formula, system, method, remark, surface segregation energy of an interstitial solute from bulk TiSi2 onto the TiSi2 fracture surface (< 0 when bound) [eV]
interfacial carbon interstitial in coincidence-matched C54-TiSi2(001)/TiN(111) with the TiN slab terminated by N, "one solute atom per 1.38 nm², matched at 7:19 surface cells, rotated by 4.2°, TiN strained by -3.1% and -3.6%, with a the shortest axis and c the longest", r²SCAN, "not checked against measurements; an idealized interface, with no sites tried inside the TiN; may depend strongly on the coverage; the host has moments that may be an artifact; the conductor would break within itself first; the fracture surfaces are metastable", -2.45